DFT results

| compound | symmetry | system | method | remark | result |
|---|---|---|---|---|---|
| CaTi3Bi4 | Fmmm | W substituting for Ca, 1 in 4 | HSE12 | - | density of states within about 0.4 eV of the Fermi level 0.305 states/eV per atom |
| monoclinic Ag1 Au4 Cu3 Sn4(010) surface | C2/m | 6.5 Å film | r2SCAN+D3(BJ)-ATM | - | surface energy 0.85 J/m² |
| cubic Cl6 K2 Mn1 | Fm-3m | F on the Cl site, 1 in 24 | PBEsol+DMFT | - | largest lasting moment of a d shell in the paramagnet 3.236 μB; largest instantaneous moment of a d shell 3.447 μB |
| monoclinic Sb16 Se1 Te5 | P2/m | - | r2SCAN+rVV10 | - | energy of mixing from Sb8Te3 and Sb8Se3 in the R-3m structure -0.902 meV/atom |
| Y3AlC3 | Pmma | O substituting for C (next to 1 Al), 1 in 12 | r2SCAN meta-GGA | - | lattice constant a 7.071 Å; lattice constant b 3.554 Å; lattice constant c 9.867 Å; mean distance from the doped site to its nearest neighbour 1.958 Å; change in volume per atom -1.529 % |
| cubic Po1 Zn1 | F-43m | Au on the Zn site, 1 in 16 | r2SCAN meta-GGA | - | lattice constant a 6.329 Å; mean distance from the doped site to its 4 nearest neighbours 2.794 Å; change in volume per atom 0.171 % |
| cubic Ag1 Al1 Cr4 S8 | F-43m | neutral native Ag interstitial, 28-atom cell | r2SCAN meta-GGA | not the ground state; doubtful: the moment doesn't fit the electron count, so bands are partly filled on this k-mesh | net spin moment of the cell 24.89 μB; largest spin moment on one atom 3.048 μB |
| rhombohedral As8 Sc3 Y5 | R-3m | - | DFT-LDA | doubtful: it includes the strain energy of another functional's geometry | formation energy -1.56 eV per atom |
| monoclinic As1 B3 N1 P1(010) surface | Cm | 7.4 Å film | r2SCAN+D4 | - | surface energy 0.13 J/m² |
| tetragonal Mo1 Ni2 Ru2 | I4mm | - | BLYP | - | density of states within about 0.4 eV of the Fermi level 1.249 states/eV per atom |
| rhombohedral Al3 As1 Ga1 Sb3 | R3m | Sn on the Sb site, 8.33% Sn | DFT (PBEsol) | - | computed gap between filled and empty levels 0.000 eV |
| tetragonal B1 C3 Sc3 | P4/mmm | neutral Sc-site vacancy (6-fold site), 28-atom cell | SOGGA | - | density of states within about 0.4 eV of the Fermi level 0.247 states/eV per atom |
| ε-Ni3N | - | P on the N site, 1 in 6 | HSE06 hybrid DFT | - | density of states within about 0.4 eV of the Fermi level 0.358 states/eV per atom |
| LaYRu2Zn | Imm2 | neutral Y vacancy, 30-atom cell, from the pure elements | HSE06 hybrid DFT | doubtful: it includes the strain energy of another functional's geometry | formation energy 3.02 eV |
| tetragonal Al1 Cu2 In1 Ni2 Ti2 | P-4m2 | neutral Cu-on-Ti antisite (14-fold site), 32-atom cell | HSE06 hybrid DFT | - | density of states within about 0.4 eV of the Fermi level 0.338 states/eV per atom |
| trigonal Al2 Ga3 In1 N6(10-10) surface | P31m | 14.5 Å film | r2SCAN+rVV10 | - | ionization energy 6.16 eV |
| hexagonal Ca3 Ge2 In3 Pd1(10-10) surface | P-62m | 18.9 Å film | HSE06 hybrid DFT | doubtful | density of states within about 0.2 eV of the Fermi level 0.341 states/eV per atom |
| monoclinic Fe5 Ga1 Ni6 | C2/m | - | PBEsol+DMFT | - | largest lasting moment of a d shell in the paramagnet 2.168 μB; largest instantaneous moment of a d shell 2.512 μB |
| hexagonal Ni3 Ta1 | P63/mmc | vanadium on the Ta site, 1 in 6 | HSEsol | - | density of states within about 0.4 eV of the Fermi level 0.317 states/eV per atom |
| cubic Cr1 O6 Sr2 Ti1 | Fm-3m | neutral O-site vacancy, 40-atom cell | r2SCAN meta-GGA | - | density of states within about 0.4 eV of the Fermi level 0.223 states/eV per atom; spin polarisation near the Fermi level 100 %; net spin moment of the cell 10 μB; largest spin moment on one atom 2.379 μB |
| orthorhombic Br2 I1 Zr1 | Cmcm | - | optPBE-vdW | doubtful: the cells may differ in a second way, such as a distortion that only some of them made, so their differences needn't come from the stated change | density of states within about 0.4 eV of the Fermi level 0.681 states/eV per atom |
| monoclinic Li1 Na1 Pb2 S3 | Cm | - | HSE06 hybrid DFT | - | computed band gap 1.83 eV |
| orthorhombic Ba5 P4(001) surface | Cmce | 4.2 Å film | HSE06 hybrid DFT | - | electron affinity 1.38 eV |
| hexagonal Te1 Zn1 | P6422 | Co on the Zn site, 1 in 12 | r2SCAN meta-GGA | - | lattice constant a 4.292 Å; lattice constant c 9.697 Å; mean distance from the doped site to its 4 nearest neighbours 2.646 Å; change in volume per atom -0.559 % |
| rhombohedral Ag2 As2 Ca1 Li2(10-11) surface | R-3m | 11.2 Å film | DFT-LDA | - | electron affinity 3.76 eV |
| trigonal Co2 Pt1 Te6 | P-31m | - | EV93 | - | density of states within about 0.2 eV of the Fermi level 0.503 states/eV per atom |
| tetragonal Al1 C1 La1 Y2 | P4/mmm | - | DFT (PBEsol) | - | density of states within about 0.4 eV of the Fermi level 0.609 states/eV per atom |
| tetragonal Br1 Cs2 N3 | P4/mbm | - | DFT (PBEsol) | - | volume 26.7 Å³ per atom |
| monoclinic Ca1 Rb2 Se4 Zn2(010) surface | C2/m | 8.2 Å film | BEEF-vdW | - | computed band gap 1.07 eV |
| Ra2Na3AgSi2S8 | P2 | - | DFT (PBEsol) | - | onset of strong absorption (10 per μm) 3.631 eV; reflectance at 589 nm 18.07 %; refractive index at 589 nm 2.479; extinction coefficient at 589 nm 0.000; refractive index at 193 nm 2.285; extinction coefficient at 193 nm 1.753 |
| orthorhombic As1 Ga3 In2 P4(100) surface | Imm2 | 4.0 Å film | DFT (PBEsol) | - | computed smallest direct gap 1.320 eV |
| MgPtCuIn | F-43m | (110) surface, 9.0 Å film | HSEsol | doubtful | density of states within about 0.2 eV of the Fermi level 0.221 states/eV per atom |